DFT results

HSE06 hybrid DFT run on diffusion of the O vacancy along the (-101) twin boundary in monoclinic HfO2, charge 0 (remark: the same calculation in r2SCAN missed its lab check) finished: migration barrier along [-10-1] = 1.98 eV
RPBE on r2SCAN geometries run on Ru2Al3 (No. 139), vacancy-assisted Sn migration, starting from Sn_Ru + V_Ru, lowest-energy pair with Sn moved to the Al site (remark: not checked against measurements; an upper bound; activation energies built on it missed their lab check) finished: barrier to migration parallel to the (001) plane = 3.32 eV, upper-bound activation energy for migration in three dimensions = 6.00 eV, highest saddle-point energy for solute jumps, relative to the most stable solute–vacancy pair = 2.36 eV
PBEsol on r2SCAN geometries run on OsAl (No. 221), vacancy-assisted Zr migration, replacing aluminum, with an aluminum-site vacancy as its partner (remark: not checked against measurements; an upper bound; activation energies built on it missed their lab check) finished: activation energy for migration in three dimensions = 4.04 eV, highest saddle-point energy for solute jumps, relative to the most stable solute–vacancy pair = 4.02 eV
DFT (PBEsol) run on single W adatom on the Si-terminated C11b WSi2(101) surface, without reconstruction, thermodynamically most stable termination (remark: the same calculation in r2SCAN missed its lab check on pure metals' adatoms; a lower path may exist; this ideal face wouldn't be stable in equilibrium) finished: diffusion barrier E_m perpendicular to [010] = 1.97 eV